[the study of a defect in DD-RSH-CAM (with r2SCAN's lattice and size correction)] Mg7H12F2 in P21/c, H vacancy: E_C − E_D of the anion vacancy (DD-RSH-CAM) = 2.65 eV, defect acceptor level above the VBM (DD-RSH-CAM) = 4.94 eV, distance of the deepest charge transition level from the closer band edge, calculated with DD-RSH-CAM = 2.65 eV
[the study of a defect in DD-RSH-CAM (with r2SCAN+rVV10's lattice and size correction)] GeO2 in P-3m1, Va(O): E_C − E_D of the anion vacancy (DD-RSH-CAM) = 2.91 eV, defect acceptor level above the VBM (DD-RSH-CAM) = 6.61 eV, distance of the deepest charge transition level from the closer band edge, calculated with DD-RSH-CAM = 3.01 eV
[the study of a defect in DD-RSH-CAM (with r2SCAN+rVV10's lattice and size correction)] KAl(CN2)2 in I-42d, N vacancy: E_C − E_D of the anion vacancy (DD-RSH-CAM) = 3.42 eV, defect acceptor level above the VBM (DD-RSH-CAM) = 6.65 eV, distance of the deepest charge transition level from the closer band edge, calculated with DD-RSH-CAM = 3.42 eV
[the study of a defect in DD-RSH-CAM (with r2SCAN's lattice and size correction)] BaZn(CN2)2 in I-42d, Va(N): E_C − E_D of the anion vacancy (DD-RSH-CAM) = 2.16 eV, defect acceptor level above the VBM (DD-RSH-CAM) = 4.73 eV, distance of the deepest charge transition level from the closer band edge, calculated with DD-RSH-CAM = 2.16 eV
[the study of a defect in DD-RSH-CAM (with r2SCAN+rVV10's lattice and size correction)] CsMgCl3 in P63/mmc, Cl vacancy: E_C − E_D of the anion vacancy (DD-RSH-CAM) = 2.60 eV, defect acceptor level above the VBM (DD-RSH-CAM) = 6.99 eV, distance of the deepest charge transition level from the closer band edge, calculated with DD-RSH-CAM = 2.60 eV
[the study of a defect in DD-RSH-CAM (with r2SCAN+rVV10's lattice and size correction)] BaCN2 in Pa-3, Va(N): E_C − E_D of the anion vacancy (DD-RSH-CAM) = 1.91 eV, defect acceptor level above the VBM (DD-RSH-CAM) = 5.13 eV, distance of the deepest charge transition level from the closer band edge, calculated with DD-RSH-CAM = 1.91 eV